Calculated properties

At the B3LYP-D4/C-PCM with 12 explicit outer waters level, aqueous [Ce(NH2O)(H2O)6]²⁺ (dodecahedral, doublet, ligand bound by 1 O on N and 1 amine N; ligand, in any protonation state: hydroxylamine) shows a mean bond length from Ce to the ligand's O on N of 2.341 Å, an average Ce–N(amine) bond length of 2.538 Å, a mean bond length ⟨Ce–O_w⟩ of 2.602 Å, a number of solute–H···OH₂ hydrogen bonds to the outer waters of 12 and a number of solute–outer water hydrogen bonds with the solute as acceptor of 6.